First-principles data

compound, symmetry, system, functional, result
Sr₂HgAsSb(100) slab, No. 36, 4.6 Å thick, sX-LDA, IP 3.67 eV
V(001) slab, No. 223, 8.9 Å thick, DFT (LDA), electronic DOS in a window of about ±0.2 eV centered on the Fermi energy 1.586 states/eV per atom
InGaNAs, P3m1, "(11-20) surface, 5.6 Å film", WC, "calculated direct gap Eg,dir 0.684 eV"
Ca₃MgAg₂(101) slab, No. 123, 10.4 Å thick, vdW-DF-cx, calculated VBM–CBM gap 0.00 eV
WRu₂Ga(110) slab, No. 123, 8.4 Å thick, optB88-vdW, work function 5.03 eV
TiNbCAs, P-6m2, "Sb substituting for As (next to 6 Ti), 1 in 8", DFT-r2SCAN, electronic DOS in a window of about ±0.4 eV centered on the Fermi energy 0.345 states/eV per atom
HfSTe, No. 10, "isolated sheet, layer count 1", DFT (LDA), work function 5.25 eV
Ni3PtAg5, Imm2, -, DFT-PBEsol, volume per atom 14.4 Å^3/atom